Compound  Symmetry  System  Theory  Interatomic distance d_C–C from the defect C, averaged over 3 adjacent C atoms [angstrom]  Average O–Si bond length over 3 bonds to the defect O [angstrom]  Total spin moment m_spin [μ_B]
4H-SiC  P63mc  C on Si's site next to O on C's site, 4H polytype, charge 0, Cs symmetry  r2SCAN  1.605  1.840  0